Computed values

- tetragonal manganese cobalt zinc nitride MnCo2ZnN [P4/mmm]: r2SCAN electronic density of states at the Fermi level N(E_F) 0.53 per eV per atom